compound  system  functional  remark  thermodynamic transition level ε(+1/0) relative to the 4H-SiC valence band maximum [eV]  thermodynamic transition level ε(0/-1) relative to the 4H-SiC valence band maximum [eV]
•Si≡C3 defect near the SiO$_2$/4H-SiC(1$\bar{1}$00) interface  0.3 Å into the 4H-SiC from interface 1  TASK  one site in one model; the same calculation in HSE06 failed its lab check  1.24  2.79